Calculated properties

Cu(111) surface reaction between an adsorbed hfac ligand and NH3* that produces H(hfac)* and NH2*, Hhfac: hexafluoroacetylacetone (enol), hfac: hexafluoroacetylacetonate | RPBE//rev-vdW-DF2 (remark: a lower minimum lies just before the saddle) | ETS − EIS, with the reactants adsorbed separately as the initial state 0.69 eV
interstitial H at the (011) twin boundary in MnP-type NiSi, one solute atom per 0.66 nm² | GGA-PBEsol (remark: not checked against measurements) | energy of the solute at its most stable segregation site minus that at an interstitial site in bulk NiSi -0.11 eV